Calculated properties

With PBE, we obtain for CaBe$_2$Ge$_2$(100) surface (space group P4/nmm, #129) (6.1 Å film) (remark: doubtful: the k-mesh, or the interpolation on it, may be too coarse) a density of states within about 0.2 eV of the Fermi level of 0.467 states/eV per atom. Calculations on TiNbSi$_2$ (space group Immm, #71) with PBEsol yield a density of states within about 0.2 eV of the Fermi level of 0.478 states/eV per atom and a mean Fermi velocity of 5.418 10⁵ m/s. Calculations on Ta$_2$ZrN$_3$ (space group P$\bar{6}$2m, #189) with optB88-vdW yield a density of states within about 0.2 eV of the Fermi level of 0.259 states/eV per atom. Calculations on TiRuO$_4$ (space group Cmmm, #65) with PBE yield a density of states within about 0.2 eV of the Fermi level of 0.550 states/eV per atom, a spin polarisation near the Fermi level of -39.68 % and a largest spin moment on one atom of 0.794 μB. Calculations on ordered Hf$_{0.5}$Zr$_{0.5}$N(110) surface (space group P4/mmm, #123) (4.5 Å film) with PBE yield a density of states within about 0.2 eV of the Fermi level of 0.460 states/eV per atom. With LDA, we obtain for PdAuSn$_8$(010) surface (space group C222, #21) (5.8 Å film) a density of states within about 0.2 eV of the Fermi level of 0.188 states/eV per atom. Calculations on CoNiSi$_4$(101) surface (space group P4/mmm, #123) (12.4 Å film) with PBEsol yield a density of states within about 0.2 eV of the Fermi level of 0.270 states/eV per atom. Calculations on Cu$_3$Ga(0001) surface (space group P6$_3$/mmc, #194) (4.3 Å film) with WC+SOC (remark: doubtful) yield a density of states within about 0.2 eV of the Fermi level of 0.266 states/eV per atom. Calculations on IrCu$_5$Al$_4$(010) surface (space group C2/m, #12) (8.0 Å film) with PBEsol yield a density of states within about 0.2 eV of the Fermi level of 0.438 states/eV per atom. With r2SCAN, we obtain for the (010) surface of AuCu3Sn4 (space group C2/m) (8.4 Å film) a density of states within about 0.2 eV of the Fermi level of 0.429 states/eV per atom. Calculations on an atomically thin sheet of 1T-VTe$_2$ (1 layer) with LDA yield a density of states within about 0.2 eV of the Fermi level of 0.732 states/eV per atom, a spin polarisation near the Fermi level of -15.03 % and a largest spin moment on one atom of 0.657 μB. Calculations on ScTaGe4 (space group F222) with WC yield a density of states within about 0.2 eV of the Fermi level of 0.343 states/eV per atom.